{"formula": "amorphous InGaZnO4 of low density (5.53 g/cm³)", "case": "Zn atom (bonded to 4 O; 3.39 Å from the defect) at interstitial H (charge -1; as H on metal; nearest metals Ga at 1.5 Å, Ga at 2.7 Å, Ga at 2.8 Å, Ga at 3.2 Å and Zn at 3.3 Å)", "xc": "LAK on r2SCAN geometries", "remark": "such values missed their lab check; a learned potential made the glass; usually not the lowest form at this charge; includes a lasting rearrangement of the glass", "QCC C_Q for Zn-67 [MHz]": -23.9}
{"formula": "one V atom on free-standing monolayer 1H-TaS2 with O in place of one S of the upper face", "xc": "r2SCAN+rVV10 on rev-vdW-DF2 geometries", "remark": "this method missed its lab check; noisy, as this method makes the sheet falsely magnetic", "depth of the deepest binding site below the free-atom energy (positive if bound) [eV]": 5.05, "energy of the transition state for crossing the sheet, with the free atom as zero [eV]": -2.10, "most favorable site energy, adatom on the perfect sheet as reference [eV]": -0.51, "energy relative to an adatom on the pristine sheet at the transition state for passing through [eV]": 2.44}